With HSE03, we obtain for Y3IrNi2 [P4/mmm] (remark: doubtful) a density of states N(E) averaged over approximately E_F ± 0.2 eV of 0.494 states/eV per atom.